## amorphous Ga-Zn oxide (Ga:Zn = 1:5), Zn atom (bonded to 4 O; 3.22 Å from the defect) at interstitial H (charge -1; as H on metal; nearest metals Zn at 1.7 Å, Ga at 1.8 Å, Zn at 2.2 Å, Zn at 3.0 Å and Zn at 3.1 Å)
r²SCAN results
remark: not checked against measurements; a learned potential made the glass; usually not the lowest form at this charge; without the cell's charged background, about 0.2 eV higher per unit of positive charge; with the core hole its sign may differ
initial-state Zn 1s core-level binding energy shift relative to the Zn average in the defect-free film: -0.02 eV
Zn 1s binding energy shift without final-state effects, relative to the same atom in the absence of the defect: 0.01 eV